Simulation summary

PET-OMAD-S (machine-learned potential) run on cubic intermetallic TiTa (space group Pm-3m) finished: structural energy difference relative to the P-6m2 form = -22.22 meV atom⁻¹